Calculated properties

K2HfH6 in P-62m
functional: PET-MAD-S 1.6 (machine-learned potential)
elastic constant C44: 23.77 GPa
Poisson's ratio (Hill average): 0.222
longitudinal speed of sound in a polycrystal: 4.446 km/s
transverse speed of sound in a polycrystal: 2.657 km/s
elastic Debye temperature: 379.0 K

barium platinum arsenide BaPt2As2 in I4/mmm, no. 139
functional: DFT (r2SCAN)
resistivity from phonons at 300 K (in the basal plane): 18.30 μΩ cm
resistivity from phonons at 300 K (along c): 42.98 μΩ cm
electron-phonon coupling constant λ: 0.538
electrons' mean free path at 300 K: 6.937 nm